Relaxed structures from a DFT study of interstitial H near the interface of orthorhombic HfO2(100) on amorphous SiO2

They can include metastable forms and reference structures, such as a clean host or a free molecule. Learned potentials proposed many of the starting structures, and made any amorphous part.

A periodic cell (HHf100O348Si74, net moment 1 μB), relaxed in HSE06:
523
Lattice="11.312 11.2991 0 -11.2096 11.2991 0 0 0 25.829" pbc="T T T"
O -1.603 7.975 0.019
O -1.57 19.274 0.02
O -0.049 21.53 0.029
O 2.896 6.018 0.131
O -0.084 10.215 0.059
O -4.49 12.37 0.14
O 6.762 12.395 0.145
O -6.34 7.644 0.212
O 4.965 7.643 0.231
O -4.029 8.836 0.248
O 2.909 17.304 0.165
O 0.37 6.781 0.307
O 7.255 8.858 0.296
O -1.935 13.205 0.292
O 9.323 13.214 0.277
O 0.377 18.059 0.335
O -8.819 10.921 0.376
O 2.462 10.922 0.38
O 4.913 15.449 0.426
O -6.329 15.451 0.418
Hf -2.173 4.125 0.947
Hf -8.813 13.139 0.947
Hf 2.457 13.138 0.932
Hf 1.13 16.247 0.945
Hf 1.112 4.979 0.968
Hf -2.14 15.411 0.955
Hf -7.722 9.295 1.081
Hf 3.565 9.292 1.075
Hf -0.005 8.566 1.209
Hf 0.041 19.88 1.184
Hf 4.622 5.873 1.29
Hf -4.454 10.678 1.251
Hf 6.807 10.704 1.253
Hf -5.329 14.089 1.347
Hf 4.665 17.179 1.284
Hf -3.066 7.38 1.394
Hf -0.786 11.907 1.433
Hf 10.47 11.916 1.429
Hf 5.933 14.1 1.356
Hf -3.012 18.68 1.42
O -2.504 10.706 1.748
O -0.385 3.713 1.846
O 8.754 10.719 1.756
O -6.988 12.91 1.786
O 4.275 12.904 1.779
O -0.349 14.996 1.845
O -4.709 6.189 1.87
O 1.869 8.436 1.883
O -4.655 17.491 1.89
O 1.9 19.729 1.897
O 0.938 1.094 2.446
O 2.014 3.387 2.442
O -5.952 10.059 2.391
O 5.32 10.055 2.393
O 0.997 12.393 2.446
O -3.547 14.624 2.419
O 7.727 14.627 2.416
O 2.066 14.696 2.418
O -2.406 5.596 2.569
O 3.18 5.565 2.629
O -7.113 7.884 2.638
O -1.383 7.907 2.559
O 4.159 7.874 2.644
O -2.353 16.888 2.583
O -1.313 19.205 2.558
O -0.268 10.193 2.68
O -4.747 12.313 2.716
O 6.513 12.322 2.719
O 3.276 16.869 2.665
O -0.217 21.495 2.665
O 0.713 6.144 2.935
O 0.777 17.41 2.948
O -3.787 8.649 2.973
O 7.488 8.632 3.006
O -8.246 10.688 3.014
O 3.021 10.685 3.025
O -5.926 15.316 3.021
O 5.349 15.293 3.035
O -1.493 1.633 3.104
O -1.442 12.922 3.11
Hf 0.26 2.839 3.607
Hf -4.228 5.097 3.636
Hf 2.42 7.304 3.607
Hf -6.618 11.813 3.593
Hf 4.642 11.813 3.595
Hf 0.314 14.138 3.604
Hf -4.179 16.398 3.644
Hf 2.465 18.594 3.607
Hf -2.025 9.661 3.708
Hf 9.241 9.661 3.71
Hf 3.418 4.061 4.004
Hf -0.998 6.283 4.015
Hf -5.629 8.559 3.953
Hf 5.637 8.559 3.961
Hf -10.001 10.836 3.972
Hf 1.263 10.839 3.975
Hf -3.291 13.107 4.014
Hf 7.972 13.111 4.013
Hf 3.474 15.356 4.01
Hf -0.939 17.575 4.014
O -0.954 4.23 4.519
O -5.453 6.504 4.474
O 5.805 6.503 4.485
O 1.252 8.753 4.498
O -3.191 11.06 4.526
O 8.073 11.062 4.526
O -7.718 13.27 4.46
O 3.538 13.265 4.458
O -0.905 15.52 4.521
O 1.303 20.052 4.501
O 0.513 1.286 5.014
O -1.73 8.078 5.046
O -6.213 10.319 5.008
O 5.05 10.321 5.01
O 0.562 12.586 5.015
O -3.937 14.857 5.049
O 7.329 14.859 5.048
O -1.675 19.376 5.048
O 2.744 5.807 5.099
O 2.792 17.104 5.111
O 1.673 3.539 5.213
O -2.824 5.808 5.197
O -7.332 8.052 5.236
O 3.928 8.055 5.242
O -0.586 10.34 5.249
O 1.724 14.836 5.207
O -2.772 17.106 5.202
O -0.533 21.64 5.245
O -5.052 12.597 5.304
O 6.211 12.598 5.304
O 0.176 6.516 5.72
O -4.336 8.796 5.671
O 6.922 8.796 5.681
O -8.801 11.05 5.708
O 2.456 11.049 5.716
O 9.184 13.326 5.748
O -6.555 15.552 5.715
O 4.708 15.551 5.714
O 0.227 17.813 5.722
O -2.084 13.323 5.752
Hf -2.191 4.074 6.278
Hf 4.553 6.323 6.264
Hf 0.073 8.601 6.254
Hf -4.438 10.854 6.263
Hf 6.825 10.854 6.265
Hf -8.914 13.093 6.26
Hf 2.343 13.092 6.263
Hf -2.143 15.37 6.28
Hf 4.605 17.621 6.26
Hf 0.124 19.898 6.253
Hf 1.356 5.114 6.647
Hf -3.178 7.4 6.581
Hf -7.626 9.64 6.597
Hf 3.635 9.641 6.602
Hf -0.892 11.928 6.599
Hf 10.373 11.929 6.598
Hf 5.885 14.168 6.649
Hf 1.409 16.412 6.646
Hf -3.126 18.699 6.583
Hf -5.38 14.17 6.65
O -4.863 6.206 7.104
O 1.909 8.526 7.131
O -4.816 17.51 7.11
O 1.964 19.821 7.125
O -0.364 3.963 7.164
O -2.625 10.79 7.162
O 8.641 10.791 7.16
O -7.1 13.039 7.179
O 4.16 13.04 7.179
O -0.316 15.261 7.163
O 0.83 1.137 7.581
O -1.4 7.933 7.626
O -5.871 10.205 7.631
O 5.389 10.207 7.63
O 0.876 12.435 7.581
O -1.348 19.231 7.626
O 3.139 5.647 7.675
O -3.607 14.729 7.703
O 7.66 14.727 7.699
O 3.195 16.94 7.674
O -2.514 5.666 7.813
O -6.998 7.943 7.833
O 4.259 7.948 7.843
O -0.268 10.176 7.801
O -2.469 16.966 7.817
O -0.211 21.475 7.797
O 1.982 3.382 7.916
O -4.715 12.456 7.943
O 6.547 12.457 7.942
O 2.032 14.677 7.907
O 0.766 6.242 8.338
O -3.762 8.53 8.32
O 7.5 8.532 8.324
O 0.818 17.54 8.335
O -1.519 1.741 8.413
O -8.194 10.779 8.357
O 3.065 10.779 8.365
O -1.475 13.04 8.414
O -5.975 15.244 8.415
O 5.291 15.238 8.413
Hf 0.185 2.871 8.927
Hf -4.337 5.193 8.886
Hf 2.495 7.401 8.863
Hf -2.072 9.701 8.857
Hf 9.192 9.699 8.856
Hf -6.49 11.939 8.931
Hf 4.771 11.937 8.931
Hf 0.229 14.168 8.923
Hf -4.294 16.498 8.891
Hf 2.549 18.697 8.853
Hf -10.04 10.786 9.132
Hf 1.216 10.78 9.137
Hf -1.09 6.396 9.166
Hf -1.042 17.692 9.163
Hf 3.412 4.024 9.338
Hf -5.582 8.669 9.269
Hf 5.681 8.669 9.274
Hf -3.315 13.218 9.329
Hf 7.953 13.212 9.325
Hf 3.466 15.311 9.326
O 1.204 8.73 9.649
O 1.266 20.034 9.64
O -5.581 6.574 9.67
O 5.674 6.578 9.679
O -0.979 4.33 9.816
O -0.935 15.628 9.812
O -3.024 11.217 9.941
O 8.236 11.214 9.933
O 3.562 13.244 9.973
O -7.694 13.252 9.969
O 0.629 1.219 10.094
O 0.672 12.516 10.093
O 2.721 5.818 10.241
O -1.703 8.136 10.213
O -6.122 10.431 10.221
O 5.156 10.435 10.216
O 2.775 17.105 10.229
O -1.645 19.435 10.211
O -0.601 10.34 10.334
O -0.542 21.64 10.331
O -2.88 5.946 10.369
O -3.94 15.004 10.389
O 7.331 14.997 10.386
O -2.83 17.25 10.377
O -7.39 8.161 10.503
O 3.87 8.172 10.524
O 1.603 3.531 10.615
O -5.056 12.752 10.589
O 6.213 12.751 10.591
O 1.648 14.823 10.594
O -4.293 8.92 10.94
O 6.978 8.918 10.943
O -0.003 6.541 11.003
O -6.578 15.594 11.038
O 4.69 15.582 11.028
O 0.055 17.839 10.991
O -2.144 2.198 11.129
O -8.994 10.818 11.1
O 2.243 10.81 11.104
O -2.11 13.501 11.131
Hf 4.444 6.386 11.427
Hf 0.112 8.636 11.421
Hf 4.497 17.671 11.407
Hf 0.177 19.93 11.407
Hf -2.246 4.256 11.47
Hf 2.202 12.849 11.491
Hf -9.04 12.852 11.494
Hf -2.205 15.561 11.474
Hf -4.561 10.93 11.634
Hf 6.718 10.921 11.631
Hf -1.275 11.709 11.654
Hf 10.016 11.714 11.653
Hf 1.228 5.26 11.846
Hf -3.064 7.529 11.812
Hf 1.28 16.545 11.816
Hf -3.004 18.833 11.823
O -4.901 6.324 12.133
Hf -5.315 14.35 12.086
Hf 5.947 14.333 12.076
O -4.846 17.638 12.143
O 1.8 8.212 12.287
Hf -7.92 9.456 12.272
Hf 3.319 9.47 12.297
O 1.869 19.497 12.266
O -0.442 3.979 12.509
O -0.396 15.274 12.483
O 0.298 1.487 12.598
O 8.45 11.047 12.55
O -2.838 11.05 12.563
O 0.313 12.773 12.608
O 2.996 5.815 12.813
O 3.066 17.066 12.798
O -1.405 8.151 12.861
O -0.327 10.283 12.906
O -7.748 12.327 12.948
O 3.516 12.288 12.917
O -1.337 19.465 12.856
O -0.225 21.586 12.899
O -2.503 5.782 12.95
O 5.164 10.341 13.025
O -6.106 10.364 13.038
O -2.44 17.087 12.968
O -6.657 7.706 13.129
O 6.131 12.549 13.091
O -5.136 12.567 13.091
O 4.607 7.709 13.16
O 1.933 14.551 13.23
O -3.743 15.09 13.2
O 7.51 15.081 13.197
O 1.902 3.289 13.272
Si 0.294 2.871 13.411
Si 0.313 14.165 13.403
Si -5.179 7.19 13.543
O -3.996 8.233 13.516
O 7.278 8.242 13.527
O 4.582 14.694 13.548
Si 6.092 7.199 13.558
O -6.659 14.745 13.563
Si -6.431 11.816 13.748
Si 4.831 11.789 13.728
O 0.856 17.127 13.73
O 0.799 5.846 13.766
Si -0.98 9.256 13.995
Si -0.878 20.56 13.984
Si -3.457 5.133 14.113
O -8.534 9.824 14.146
Si -3.394 16.433 14.13
O 2.699 9.858 14.165
Si 2.273 6.146 14.307
Si 3.207 14.768 14.34
Si 2.333 17.388 14.276
Si 3.184 3.54 14.372
O -4.797 5.975 14.588
O -4.729 17.281 14.599
O 0.291 8.733 14.823
O 0.38 19.985 14.802
O -0.262 2.659 14.862
O -0.248 14.032 14.865
O -2.125 9.575 15.094
O 9.211 9.626 15.088
O 2.913 16.138 15.139
Si 1.955 20.183 15.145
O 2.911 4.92 15.157
O 2.51 7.459 15.195
Si 1.858 8.95 15.183
O 2.607 18.694 15.156
O -2.563 4.987 15.446
O 4.791 11.918 15.355
O -6.44 11.971 15.374
O 2.883 13.596 15.415
O -8.29 13.699 15.49
O -2.518 16.26 15.476
O -10.799 11.584 15.976
O 0.45 11.721 15.981
Si -0.233 1.741 16.189
Si -7.041 13.147 16.347
Si 4.113 13.057 16.311
Si -0.119 13.206 16.255
O -1.841 18.667 16.428
O -1.778 7.354 16.455
O -6.021 14.418 16.506
O 5.051 14.382 16.473
Si -2.107 8.943 16.603
O 9.53 12.813 16.585
Si -2.02 20.27 16.582
Si -1.887 5.766 16.706
O 1.758 9.601 16.687
O -0.199 16.577 16.704
Si -1.736 17.075 16.652
O 1.887 20.783 16.667
O -1.589 12.997 16.828
O -0.497 5.014 17.069
Si 0.516 10.551 17.123
Si 0.664 21.73 17.129
O 0.74 14.144 17.247
O 7.496 14.329 17.222
O 0.531 2.616 17.308
O -0.879 9.72 17.337
O -3.53 9.121 17.413
O 7.782 9.251 17.375
O -0.748 20.935 17.361
O -3.63 14.281 17.478
Si 0.861 15.725 17.592
Si 6.035 14.808 17.674
Si -5.087 14.868 17.748
O 3.688 12.622 17.82
Si 8.686 13.437 17.807
O -7.485 12.731 17.856
Si -0.242 3.789 18.112
O -2.71 5.542 18.06
Si -2.508 13.326 18.099
O 6.062 16.378 18.066
O -4.939 16.457 18.055
O -2.342 16.709 18.11
O -10.295 11.23 18.493
O 0.727 11.419 18.483
O -3.164 11.954 18.645
O -1.61 3.08 18.655
O 8.021 12.245 18.655
Si 7.161 8.886 18.849
Si -4.027 5.741 18.927
Si -4.287 8.849 18.851
Si -3.69 17.062 18.931
O 5.572 13.978 18.98
O -5.896 9.064 19.135
O -5.669 14.135 19.059
O -3.68 18.65 19.124
O -4.141 7.298 19.194
O 5.557 8.954 19.177
O 0.447 15.822 19.19
Si 4.269 13.08 19.283
Si -6.942 13.19 19.33
H -1.142 14.693 19.348
O 0.636 4.259 19.357
O -1.719 13.923 19.365
O 1.261 6.828 19.629
O 1.3 18.254 19.698
O 0.801 9.37 19.881
O 7.867 9.904 19.893
Si 8.476 11.393 19.943
O -3.555 9.75 19.968
Si 0.308 10.885 19.95
Si -2.811 11.175 20.014
O 10.061 11.376 19.97
Si 0.382 22.265 19.953
O 4.725 11.777 20.094
O -6.472 11.883 20.126
O -1.258 10.901 20.191
O 0.501 20.687 20.165
O 3.306 13.898 20.315
Si 1.101 16.772 20.318
O -3.879 5.01 20.353
Si 1.152 5.386 20.356
O 3.19 8.5 20.387
O -8.247 8.799 20.419
O -7.902 13.981 20.386
O -3.692 16.394 20.395
Si 1.615 8.156 20.486
Si 4.776 8.682 20.59
Si -6.634 8.816 20.578
Si 1.548 19.572 20.604
O 2.55 16.294 20.797
O 2.63 5.091 20.907
O 0.976 11.732 21.132
O -10.217 11.804 21.114
O 5.031 15.67 21.12
O -6.109 15.698 21.208
O 5.365 7.38 21.346
O -6.159 7.454 21.317
O -3.273 12.056 21.262
O 8.006 12.175 21.25
Si 3.536 15.162 21.34
Si 3.593 3.925 21.421
Si 6.535 15.899 21.625
O 0.17 16.838 21.639
O 0.189 5.505 21.655
O -6.216 9.935 21.675
O 5.057 9.856 21.673
Si 4.705 11.418 21.677
Si -6.522 11.506 21.703
Si -4.582 15.907 21.65
O 1.024 7.952 21.988
O -3.949 14.516 22.143
O 1.108 19.229 22.125
O 7.153 14.539 22.212
O 3.274 11.677 22.316
O -7.95 11.767 22.346
Si -3.961 12.933 22.386
Si 7.233 12.951 22.396
Si 1.71 11.925 22.537
Si -9.518 12 22.539
O 5.759 12.31 22.512
O -5.469 12.381 22.556
O -4.841 5.758 22.757
Si 0.462 6.643 22.782
Si -5.855 7.02 22.848
Si 0.471 17.908 22.827
Si 5.56 6.971 22.901
O 3.357 14.953 22.943
O -4.634 17.004 22.851
O 3.392 3.686 23.017
O 1.398 2.171 23.147
O 1.418 13.399 23.136
O 4.151 6.683 23.625
O -10.029 10.913 23.64
O 4.092 17.986 23.627
O -0.88 6.777 23.663
O -5.122 8.198 23.712
O 1.224 10.853 23.66
O 8.1 12.734 23.75
O -0.884 18.055 23.678
O 1.658 6.277 23.786
O 6.25 8.177 23.759
O -3.111 12.718 23.753
O 1.632 17.482 23.851
Si 2.527 2.867 24.121
Si 2.538 14.136 24.088
Si 2.872 6.965 24.618
Si 2.839 18.242 24.647
O 3.363 13.048 24.925
O -7.894 13.047 24.952
O 2.714 8.488 25.128
Si -1.093 6.439 25.248
Si -5.405 8.67 25.213
Si 5.9 8.67 25.237
Si -10.12 11.077 25.226
Si 1.151 11.055 25.242
Si -3.3 13.217 25.248
Si 7.949 13.24 25.247
O 2.67 19.766 25.152
Si -1.078 17.727 25.266
O 1.888 3.586 25.489
O -0.605 4.8 25.514
O 1.909 14.867 25.454
O -0.587 16.08 25.508
O -6.069 10.093 25.608
O 5.223 10.096 25.602
O -3.794 14.712 25.614
O 7.467 14.735 25.619
O 0.584 1.24 25.756
O -2.644 5.892 25.794
O 0.64 12.521 25.755
O -2.617 17.186 25.82
